formula  space group  case  method  remark  result
ordered HfSe1.25S0.75  -  atomically thin sheet  DFT-PBEsol  -  calculated band gap 0.51 eV
GeSi3O8  Immm  Bi substituting for Si (site 1 of 2), 1 in 9  PBEsol+D3(BJ)  doubtful  net spin moment of the cell 0.332 μB; largest spin moment on one atom 0.083 μB